Calculated properties

PBEsol run on cubic pyrochlore lead pyrotantalate finished: cell volume per atom = 13.9 Å³ per atom
rVV10 run on trigonal TiMoS2Se2 in P3m1, -1.5% uniaxial strain along [11-20] finished: cell volume per atom = 20.3 Å³ per atom